DFT results

| formula | space group | case | theory | remark | result |
|---|---|---|---|---|---|
| magnesium aluminate | #227 | spinel structure, sheared along [-1-12] on (111), with the other stress components free to relax | r²SCAN | past the first instability in r2SCAN | lowest phonon frequency (over a small supercell's wavevectors without the translations, negative if imaginary, at 24.5% shear strain) -3.28 THz; lowest phonon frequency (over a small supercell's wavevectors without the translations, negative if imaginary, at 28% shear strain) -5.03 THz |
| gallium antimonide | #216 | [100] tensile test under a steady hydrostatic tensile preload of 2 GPa, otherwise free to deform, stress and strain zeroed after preloading | r²SCAN | - | lowest phonon frequency (over a small supercell's wavevectors without the translations, negative if imaginary, at 25% tensile strain) 1.33 THz |